Calculated properties

Rb3CeU2O9 [P3m1]
functional: HSE06
calculated bandgap energy: 2.86 eV

MoZnAl2 [I4/mmm]
functional: r²SCAN
remark: metallic, and in good metals electrons carry most of the heat
κe (Wiedemann–Franz, 300 K): 52 W/m-K
bulk modulus divided by modulus of rigidity: 1.36
longitudinal wave velocity: 7.07 km s⁻¹
transverse speed of sound: 4.31 km s⁻¹
average sound velocity: 4.76 km s⁻¹
ΘD: 580 K
minimum lattice thermal conductivity κ_min: 1.5 W/m-K

Rb2Cu(H2P2O7)2·2H2O [P-1]
functional: r²SCAN
magnetic moment: 0.03 μ_B/atom

Rb6Au2Br3Cl [C2/m]
functional: HSE06
calculated bandgap energy: 3.74 eV